Al2WO6 in P42/mnm, temperature: 300, mass of: Al, mass: 96.0 | Boltzmann equation in r2SCAN+U, with Al's mass set to 96 | mean lattice thermal conductivity at 300 K by the Boltzmann equation in r2SCAN+U, with one element's mass changed: 14.83 W/(m K) | lattice thermal conductivity in its best direction at 300 K by the Boltzmann equation in r2SCAN+U, with one element's mass changed: 14.98 W/(m K) | lattice thermal conductivity in its worst direction at 300 K by the Boltzmann equation in r2SCAN+U, with one element's mass changed: 14.75 W/(m K) | ratio of the best direction's lattice thermal conductivity to the worst's at 300 K by the Boltzmann equation in r2SCAN+U, with one element's mass changed: 1.02 | mean lattice thermal conductivity with one isotope of each element at 300 K by the Boltzmann equation in r2SCAN+U, with one element's mass changed: 14.94 W/(m K) | mean width of the phonons, as a share of their frequency, at 300 K by the Boltzmann equation in r2SCAN+U, with one element's mass changed: 1.70 %
Li2GaGeO3N in Pmn21 | HSE06 | calculated band gap: 3.4 eV
BaTa2O6 in Fm-3m | G0W0 with spin-orbit coupling | calculated band gap: 3.5 eV [lab value: BaTa2O6 (orthorhombic): band gap 4.1 eV]
Ti3B2N2 in R-3m | linear response in r2SCAN | electron-phonon coupling λ: 0.34
CaWB4 in Pbam | r2SCAN | net magnetic moment: 0.0 μB per atom
FeRhO3 in R3c, u: 5.2, double counting: following, bands: pbesol, kelvin: 600, wavelength: 633 | PBEsol+DMFT at 600 K with U = 5.2 eV and no U on the anions | paramagnet's gap in DMFT's optics: 0.7 eV | reflectance at 633 nm by DMFT: 30 % | absorption coefficient at 633 nm by DMFT: 15.6 per μm | photon energy at which an insulator's absorption reaches 5 per μm by DMFT: 1.0 eV | solar absorptance of an insulator's 200 nm film by DMFT: 84 %
BaSnGe in P212121 | r2SCAN | net magnetic moment: 0.0 μB per atom
Cr4Ti5GeO18 in P-1 | HSE06, on the structure from r2SCAN+U, of the electrons alone, at long wavelengths | refractive index: 2.302
CaAl2Si2-type BaCd2As2 | r2SCAN's bands fitted to HSE06's (with spin-orbit coupling) | band gap of the bands used, in HSE06 with spin-orbit coupling: 0.89 eV
α-WB in I41/amd | r2SCAN | shear modulus: 221 GPa | Young's modulus: 550 GPa [lab value: WB (β, orthorhombic Bf CrB-type, Cmcm): Young's modulus 608 GPa]
LiGe3As3 in C2/m | r2SCAN+rVV10 | volume: 25 Å³ per atom
Sc2TiN3 in P-3m1, spin-orbit: if heavy | anisotropic Eliashberg theory in r2SCAN | superconducting temperature by anisotropic Eliashberg theory in r2SCAN, with any correction for spin-orbit coupling: 0.4 K
W6O15N in Pmma | r2SCAN | width of the clear window above the lowest plasmon: 1.07 eV | width of the hyperbolic range of photon energy: 0.53 eV | chroma C*: 32 | lightness L*: 56 | redness a*: 21 | yellowness b*: 24
Cr2TiV2O10 in P21/c, temperature: 300 | r2SCAN+U | share of the heat-carrying phonons' scattering that is by four-phonon collisions at 300 K by the Boltzmann equation in r2SCAN+U: 2.6 % | free path beyond which half of the heat is carried at 300 K by the Boltzmann equation in r2SCAN+U: 70.2 nm
ZnAlON in Pca21, start: r²SCAN | GW (G0W0 from r2SCAN) | calculated band gap: 4.4 eV
mercurous tungstate (Hg2WO4) in P21/c, (102)-oriented surface | r2SCAN | ionization potential: 6.7 eV
V5SiC2 in I4/mcm | isotropic Eliashberg theory in r2SCAN | superconducting temperature by isotropic Eliashberg theory: 0.0 K
Ba3Hg5 in P63/mcm | r2SCAN | formation energy: -0.4 eV per atom
Al2Ti2SnSi2O13 in P312 | r2SCAN | largest coupling of a longitudinal thickness vibration: 0.0 % | largest longitudinal piezoelectric strain coefficient: 0.1 pC/N | largest longitudinal piezoelectric stress coefficient: 0.04 C/m² | largest transverse coefficient e31,f of a clamped film: 0.19 C/m² | largest longitudinal piezoelectric voltage coefficient: 0.7 mV m/N | largest harvesting figure e31,f²/ε: 0.3 GPa
TiAl7 in P4/mmm | r2SCAN | formation energy: -0.2 eV per atom
Sb2OSeS in P-1 | HSE06+D3 | electronic permittivity: 9.32 | lowest optical vibration at Γ: 43 cm⁻¹ | highest vibration at Γ, with the longitudinal shift: 646 cm⁻¹ | birefringence within the layers: 0.460
DyNiCuSi2 in P4/nmm | r2SCAN | bulk modulus: 138 GPa
Mn2FeC(100) surface in P21/c | r2SCAN | surface energy: 1.8 J/m²
MnV2F6 in C2/m, temperature: 300 | HSE06 | share of the heat-carrying phonons' scattering that is by four-phonon collisions at 300 K by the Boltzmann equation in HSE06: 11.9 % | free path beyond which half of the heat is carried at 300 K by the Boltzmann equation in HSE06: 22.0 nm